Relaxed structures from a DFT study of the gas-phase ligand exchange GeH4 + AlI3 → GeH3I + AlHI2

They can include metastable forms and fragments. Learned potentials proposed many of the starting structures.

The products' complex (1 Al, 1 Ge, 4 H and 3 I atoms, singlet), relaxed in ωB97X-D3(BJ):
9
pbc="F F F"
Ge -1.5 1.049 -0.22
H -0.324 1.834 0.346
H 1.276 -0.098 -1.284
H -2.851 1.462 0.365
H -1.519 0.952 -1.742
Al 1.512 -0.938 0.031
I -1.149 -1.319 0.602
I 2.289 -3.273 -0.114
I 2.265 0.332 2.016
